First-principles data

- vertical PtSSe/W0.75Mo0.25S2 heterostructure of monolayers: r2SCAN+rVV10 binding energy between the layers 16.1 meV/Å², interlayer spacing 3.45 angstrom, interface dipole barrier -0.0347 eV
- orthorhombic perovskite BaTiO3(100)/Te(10-10) heterojunction: r2SCAN+rVV10 with HSE06 band edges ΔEv (BaTiO3 relative to Te) -2.48 eV, ΔEc (BaTiO3 relative to Te) 0.619 eV
- Cu3Au(111) on TeO2(100) (paratellurite structure): r2SCAN+rVV10 with HSE06 band edges electron injection barrier 1.77 eV
- interface of Al0.625Ga0.375As0.8125Sb0.1875 with Ge on Ge(110): HSE06 + SOC (remark: this method failed a lab check: barrier for electrons) ΔEc (Ge relative to Al0.625Ga0.375As0.8125Sb0.1875) -0.0976 eV
- antimonene on GaGeTe: r2SCAN+rVV10 with HSE06 band edges ΔEc (antimonene relative to GaGeTe) 0.340 eV
- amorphous La0.7Ta0.3O1.8 on 4H-SiC: DFT (r2SCAN) (remark: a learned potential made the glass) density ρ of the insulating film 6.67 g/cc, ε∞ of the gate dielectric 4.05
- YCrO3(100) on top of LaSb5O12(10-14): r2SCAN+rVV10 closest atomic contact across the interface 1.98 angstrom
- TiO2(112) (I4_1/amd)/TlCl(100) heterojunction: r2SCAN+rVV10 with HSE06 band edges ΔEv (TiO2 relative to TlCl) -3.10 eV, ΔEc (TiO2 relative to TlCl) -1.77 eV
- AuZn(110) on top of Ag(100), coincidence cell 4: r2SCAN+rVV10 work of separation 2.15 J m-2, closest atomic contact across the interface 2.56 angstrom, Φ(AuZn) − Φ(Ag) 0.594 eV
- Hf(0001)/polar orthorhombic hafnia-type HfO2(100): r2SCAN+rVV10 with HSE06 band edges electron injection barrier 1.52 eV [measured: Hf on HfO2: Schottky barrier for electrons = 2.15 eV (passive film grown on the metal, in electrolyte, internal photoemission)]
- cubic BN(110) on top of La2O2Te(103): r2SCAN+rVV10 work of separation 0.782 J m-2, closest atomic contact across the interface 1.42 angstrom, potential step due to the interface dipole 0.935 eV
- Ga2AsSb(001)/Ru interface: DFT (r2SCAN) interfacial energy γ 0.902 J m-2
- GaP/GaAs0.4375P0.5625 on GaP(001): HSE06 + SOC ΔEc (GaAs0.4375P0.5625 relative to GaP) -0.0104 eV, ΔEv (GaP relative to GaAs0.4375P0.5625) -0.356 eV, calculated Eg(GaP) 2.22 eV, calculated Eg(GaAs0.4375P0.5625) 1.85 eV
- InP(110)/MgWO4(110) heterojunction: r2SCAN+rVV10 with HSE06 band edges ΔEv (InP relative to MgWO4) 3.01 eV, ΔEc (InP relative to MgWO4) -0.424 eV
- Ba3Ga4O9 [P-1], (010) surface: DFT (r2SCAN) specific surface energy 0.92 J m-2
- TiAl(101)/polar orthorhombic ZrO2(110) Schottky contact, coincidence cell 2: r2SCAN+rVV10 with HSE06 band edges (remark: this method failed a lab check: a barrier's change between two metals on one substrate) electron injection barrier 1.20 eV, hole injection barrier 4.30 eV